Calculated properties

Q: What does r2SCAN on r2SCAN+rVV10 geometries give for an F atom (bonded to Ti; accepting 2 H bonds from O; one of 2 alike) of intact adsorbed TiF4 on hydroxylated α-Al$_{2}$O$_{3}$(0001) (15.3 bridging OH/nm²) (0.73 nm⁻² coverage)?
A: The initial-state Bader charge of F (no core hole) is -0.69 e, the q$_{Bader}$(F) with the core hole (hole charge included) is 0.01 e, the ΔN$_{Bader}$ of the adsorbate (core-hole state minus ground state, overestimates charge transfer) is 0.18 and the spread of the F 1s initial-state shifts across like atoms (highest minus lowest) is 0.06 eV.

Task: estimate the PBEsol ΔSCF on r2SCAN+rVV10 geometries result for a C atom (in C3H10HfNO2; bonded to 3 H and N) of the adsorbed product of the step O-Hf(NEtMe)2(OH)* + H2O → O-Hf(NEtMe)(OH)2* + HNEtMe (earlier: Hf(NEtMe)4 binds at O-H and loses NEtMe as HNEtMe, then H2O replaces the grafted group's NEtMe with OH, releasing HNEtMe) on α-cristobalite SiO2(101) with 4.9 single silanols per nm² (coverage 0.61 per nm²) (remark: not checked against measurements; the product may have lower forms).
Answer: XPS chemical shift of C 1s referenced to C bonded to 3 H and one N in TEMAHf vapor 0.52 eV

Task: estimate the ωB97X-D3(BJ) result for the transition state of the gas-phase silylation Ir(acac)(CO)2 + SiH2Cl2 → Ir(SiHCl2)(CO)2 + Hacac (singlet path, step 2 of 2; Hacac: acetylacetone (enol), acac: acetylacetonate).
Answer: r_H–O (bond formed during the reaction) 1.76 angstrom and hydrogen-oxygen bond order from Mayer analysis for the bond that the reaction forms 0.06

Q: What does DFT (PBEsol) give for a 2-atom Ru cluster on bare TaC(100) (lowest form found, unreacted with the surface) (remark: the same calculation in r2SCAN+rVV10 missed its lab check)?
A: The cluster binding energy per atom vs. separated adatoms on the surface (positive = bound) is 0.50 eV, the dissociation energy for loss of one atom as an isolated adatom is 1.00 eV, the energy per atom above the bulk-metal reference is 1.61 eV and the energy released per atom on forming the adsorbed cluster from free gas-phase atoms (positive if exothermic) is 6.16 eV.

Q: What does B2GP-PLYP-D3(BJ)//ωB97X-D3(BJ) give for the gas-phase dissociation Ni(CO)(N2) → Ni(N2) + CO (remark: not checked against measurements)?
A: The D_0 is 2.63 eV.

Q: What does DFT-LDA give for the polar Pca2₁ phase of Hf$_{0.5}$Zr$_{0.5}$O$_{2}$ with 6.25 cat.% Gd and compensating vacancies on 1.56% of O sites ((111) film, in-plane biaxial strain 0%, a single quasi-random Hf$_{15}$Zr$_{15}$Gd$_{2}$O$_{63}$ configuration, best (lowest) unconstrained path found for reversing P in 32 f.u.) (remark: not checked against measurements)?
A: The barrier height for polarization switching is 34.4 meV per formula unit.

Q: What does r2SCAN-D4//ωB97X-D3(BJ) give for the product complex of the gas-phase ligand exchange Ir(acac)(cod) + SiH2Cl2 → Ir(cod)Cl + SiH2ClOC(CH3)(CHC(CH3)(O)) (singlet; acac: acetylacetonate, cod: 1,5-cyclooctadiene) (remark: not checked against measurements)?
A: The 298 K enthalpy referenced to the isolated reactants is -36.4 kJ/mol.

Task: estimate the r2SCAN-D4//ωB97X-D3(BJ) result for the gas-phase dissociative electron attachment e⁻ + ZrMeF → ZrMe⁻ + F (remark: not checked against measurements; a ground state's spin is unsure).
Answer: thermochemical reaction threshold ΔE(0 K) 6.12 eV

Task: estimate the PBEsol ΔSCF on r2SCAN+rVV10 geometries result for a surface Rh atom (bonded to H and 9 Rh, and to C of the adsorbate; 0.2 Å above the adsorbate-free surface's top heavy atom) beside reacted HCOOH (split into CHO2 (on Rh) and H (on Rh)) on clean Rh(111) (1.01 nm⁻² coverage) (remark: other products may be lower).
Answer: E$_{B}$(Rh 3d5/2) (E$_{F}$ = 0, calibrated to one experimental line) 307.27 eV and E$_{B}$(Rh 3d5/2) − E$_{B}$(substrate Rh 3d5/2) 0.05 eV

Task: estimate the transition-state theory on PBEsol with r2SCAN+rVV10's prefactor result for a single Mo adatom at a close-packed step of Ir(100) (remark: the same calculation in r2SCAN+rVV10 missed its lab check on barriers).
Answer: single-path rate of adatom descent at the step via the hopping mechanism at 25 °C 5.1e-21 s⁻¹, single-path rate of adatom descent at the step via the hopping mechanism at 100 °C 2.1e-14 s⁻¹, single-path rate of adatom descent at the step via the hopping mechanism at 250 °C 7.2e-07 s⁻¹ and single-path rate of adatom descent at the step via the hopping mechanism at 400 °C 0.011 s⁻¹

Task: estimate the r2SCAN on r2SCAN+rVV10 geometries result for a surface Si atom (bonded to 4 Co and 2 Si, and to C of the adsorbate; 1.0 Å below the adsorbate-free surface's top heavy atom) beside reacted CF (split into C (on Si) and F (on Si)) on clean Si-Co-Si trilayer-terminated CoSi$_{2}$(111) (0.91 nm⁻² coverage) (remark: other products may be lower).
Answer: initial-state Bader charge of Si (no core hole) 0.91 e and q$_{Bader}$(Si) with the core hole (hole charge included) -0.04 e

Task: estimate the ωB97M-V/SMD//B3LYP-D4 result for the first transition state in the aqueous cleavage of the Si-N bond of Si(NH2)2(OH)-NHSiH3 (a cluster model of silicon nitride) by HF with acetic acid (3 further explicit waters, etchant at 1 mol/L, its parts already together, associative path; at this point: Si-F forms).
Answer: Wiberg bond index of the Si–N bond to the leaving group 0.79, IAO partial charge of the central Si 1.81 e, IAO atomic charge on the departing N atom -1.19 e and Si-F WBO (bond being formed) 0.14

Q: What does transition-state theory on HSE06-D3(BJ)//r2SCAN+rVV10 give for WCl5 adsorbed on a full inhibitor layer of acetylacetone (enol) (bound by Hacac + NH2* → C5H7O2* + NH3; 3.4 per nm²) on amorphous Si$_{3}$N$_{4}$ surface with 4.3 NH$_{2}$ nm⁻² and 4.3 NH nm⁻² (1.16 nm² supercell) (remark: not checked against measurements; one patch of a glass that a learned potential made; the slab has a lower form; with estimated vibrations)?
A: The Arrhenius parameter E$_{a}$ of molecular desorption at 400 °C is 1.66 eV, the log10 k$_{des}$ (k$_{des}$ in s⁻¹) for desorption of the intact molecule at 250 °C is 3.0, the log10 k$_{des}$ (k$_{des}$ in s⁻¹) for desorption of the intact molecule at 400 °C is 6.5 and the log10 k$_{des}$ (k$_{des}$ in s⁻¹) for desorption of the intact molecule at 550 °C is 8.8.

Q: What does ωB97M-V//ωB97X-D3(BJ) give for gaseous SiMe2(NiPr2) (name: (diisopropylamido)dimethylsilicon)?
A: The weight of Si-centered 3p orbitals in the relaxed anion's excess-electron orbital is 59 %, the weight of Si-centered 3s orbitals in the relaxed anion's excess-electron orbital is 20 %, the weight of C-centered 2p orbitals in the relaxed anion's excess-electron orbital is 7 %, the weight of H-centered 1s orbitals in the relaxed anion's excess-electron orbital is 7 % and the root-mean-square radius of the excess electron's orbital at the optimized anion geometry is 1.9 angstrom.

Task: estimate the RPBE//rev-vdW-DF2 result for NbI$_{4}$ on the Si-terminated (10$\bar{1}$2) surface of NbSi$_{2}$ (remark: the same calculation in rev-vdW-DF2 missed its lab check; the surface itself rearranges).
Answer: adsorption energy E$_{ads}$ (negative = bound) -2.09 eV and formation energy relative to Nb(s), HI(g) and H$_{2}$(g) -4.62 eV

Task: estimate the r2SCAN meta-GGA result for Mn on Ti's site in Ti2N [P42/mnm] (rich limits set by the pure elements or spontaneous vacancies, ignoring other compounds) (remark: not checked against measurements).
Answer: dissolution energy of Mn from bulk Mn (Ti-rich) 1.73 eV and dissolution energy of Mn from bulk Mn (N-rich) -0.47 eV